Q: What does DFT-HSE06 give for C on O's site next to Sr on Hf's site in monoclinic HfO2 [P21/c]?
A: The binding energy (positive if they attract) (Fermi level at mid-gap) is 2.48 eV and the binding energy (positive if they attract) (Fermi level at the conduction band's bottom) is -1.73 eV.